DFT results

Compound; Space group; Theory; Hill shear modulus [GPa]; Isotropic Young's modulus in the Voigt–Reuss–Hill (VRH) scheme [GPa]; Poisson's ratio νH in the Hill approximation
GaIn₇Se₅S₃; Pm; SevenNet-0+D3(BJ) (machine-learned potential); 13.56; 35.71; 0.317